First-principles data

Q: What does HSE06 on r²SCAN geometries give for an O atom (bonded to 2 In and 2 Zn; 3.16 Å from the defect) at an O vacancy with one H 3.6 Å away (charge -1; as H on metal; the missing O was bonded to 2 In and 2 Zn; the metals nearest to the vacant site are In at 1.8 Å, In at 2.1 Å, Zn at 2.3 Å, Zn at 2.4 Å and In at 3.5 Å) in a-In–Ga–Zn–O with cation ratio In:Ga:Zn = 1:1:4 (remark: such values missed their lab check; a learned potential made the glass; it may ionize in a larger cell; metals trap two of the electrons, and in HSE06 such forms are almost never as stable as charge +1)?
A: The ¹⁷O quadrupole coupling constant (C_Q) is 2.80 MHz.

Task: estimate the LAK on r²SCAN geometries result for an O atom (bonded to 2 In and 2 Ga; 3.45 Å from the defect) at an O vacancy holding two H (charge 0; as two H on metals; the missing O was bonded to 3 Ga; nearest metals Ga at 1.9 Å, Ga at 2.3 Å, Ga at 2.7 Å, Ga at 3.0 Å and Ga at 3.3 Å) in a-In-Ga-O (cation ratio In:Ga = 1:2) (remark: such values missed their lab check; a learned potential made the glass; includes a lasting rearrangement of the glass).
Answer: ¹⁷O quadrupole coupling constant (C_Q) 2.48 MHz